Simulation summary

At the r²SCAN with HSE06 band edges level, arsenic on the selenium site (AsSe) in triclinic LiGeSe2 (space group P-1) (on the 2i (0.29, 0.78, 0.4) site) (remark: further charges may be stable) shows a unpaired electrons (charge 0) of 1 and a unpaired electrons (charge -1) of 0.00.
According to r²SCAN with HSE06 band edges, sodium on the potassium site (NaK) in β-potassium carbonate (Wyck. 4a, frac. coords. 0 0 0) has a unpaired electrons (charge +1) of 1 and a unpaired electrons (charge 0) of 0.00.
At the r²SCAN with HSE06 band edges level, niobium on the molybdenum site (NbMo) in scheelite-type calcium molybdate (remark: further charges may be stable) shows a unpaired electrons (charge +1) of 0.00, a unpaired electrons (charge 0) of 1 and a unpaired electrons (charge -1) of 0.00.
At the r²SCAN with HSE06 band edges level, a calcium interstitial (Ca_i) in monoclinic Ca9CdO10 (space group C2/m) shows a unpaired electrons (charge +2) of 0.00, a unpaired electrons (charge +1) of 1 and a unpaired electrons (charge 0) of 0.00.
At the r²SCAN with HSE06 band edges level, an oxygen monovacancy (VO) in trigonal Sm2O2(CN2) (space group P-3m1) (remark: further charges may be stable) shows a unpaired electrons (charge +2) of 0.00, a unpaired electrons (charge +1) of 1, a unpaired electrons (charge 0) of 0.00 and a unpaired electrons (charge -1) of 1.
At the r²SCAN with HSE06 band edges level, fluorine on the oxygen site (FO) in orthorhombic Mg2GeO4 (magnesium orthogermanate) (space group Imma) (8h site at (0, 0.01, 0.22)) shows a unpaired electrons (charge +1) of 0.00, a unpaired electrons (charge 0) of 1 and a unpaired electrons (charge -1) of 0.00.
At the r²SCAN with HSE06 band edges level, Ge on Ta's site in Ta3N5 (space group Cmcm) (site 8f at 0 0.13 0.56) shows a unpaired electrons (charge +3) of 0.00, a unpaired electrons (charge +2) of 1, a unpaired electrons (charge +1) of 0.00 and a unpaired electrons (charge -1) of 0.00.
According to r²SCAN+rVV10 with HSE06 band edges, interstitial Mo in Cu2MoSe4 (space group P-42m) has a unpaired electrons (charge +1) of 1 and a unpaired electrons (charge 0) of 0.00.